DFT results

According to hybrid DFT (HSE06), interstitial C next to interstitial F in diamond cubic Si (space group Fd-3m) (charge 0, spin 1/2, about Cs symmetry, nucleus: Si with 1 C at 1.85 Å and 3 Si at 2.34 to 2.46 Å, 1.85 Å from the atom with the most spin) (remark: sensitive to the k-mesh; the isotropic part lacks core polarization) has a ²⁹Si a_iso of 32.6 MHz and an anisotropic part b of the silicon-29 hyperfine interaction (where A∥ = a + 2b) of -0.59 MHz.
According to DD-PBE0 on HSE06 geometries, Si_i in 4H-silicon carbide (4H polytype, charge -1, spin 1/2, about C1 symmetry, nucleus: Si with 4 C at 1.82 to 1.91 Å and 1 Si at 2.48 Å, 2.48 Å from the atom with the most spin) (remark: this charge is never the stable one; the isotropic part lacks core polarization) has a ²⁹Si a_iso of -20.0 MHz and an anisotropic part b of the silicon-29 hyperfine interaction (where A∥ = a + 2b) of -0.35 MHz.
According to DD-PBE0 on HSE06 geometries, Fe_i in β-silicon nitride (charge +2, spin 2, about Ci symmetry, nucleus: Si with 4 N at 1.70 to 1.77 Å, 2.84 Å from the atom with the most spin, mean of 2 alike) (remark: the isotropic part lacks core polarization) has a ²⁹Si a_iso of -0.12 MHz and an anisotropic part b of the silicon-29 hyperfine interaction (where A∥ = a + 2b) of -0.64 MHz.
According to PBEsol on HSE06 geometries, the (Ge_Si + F_i) complex in quartz (silicon dioxide) (space group P3221, no. 154) (charge 0, spin 1/2, about C1 symmetry, nucleus: Si with 4 O at 1.61 to 1.62 Å, 4.29 Å from the atom with the most spin) (remark: HSE06, which gave the structure, may spread the hole too far; the isotropic part lacks core polarization) has a ²⁹Si a_iso of 1.04 MHz and an anisotropic part b of the silicon-29 hyperfine interaction (where A∥ = a + 2b) of -0.12 MHz.
According to PBEsol on HSE06 geometries, a vacancy of Si in Si2N2O (space group Cmc21) (charge -1, spin 1/2, about C1 symmetry, nucleus: Si with 1 O at 1.63 Å and 3 N at 1.71 to 1.74 Å, 1.71 Å from the atom with the most spin, the higher in isotropic coupling's size of 2 such) (remark: this charge is never the stable one; the isotropic part lacks core polarization) has a ²⁹Si a_iso of 25.7 MHz and an anisotropic part b of the silicon-29 hyperfine interaction (where A∥ = a + 2b) of -0.97 MHz.